crystal; space group; case; functional; mean H–Si distance over 2 neighbors of the defect H atom in a 96-site cell [Å]; total spin magnetic moment [μ_B]
4H-SiC; P63mc; vacancy of C next to interstitial H, 4H polytype, charge -1, C1 symmetry; r²SCAN; 1.620; 0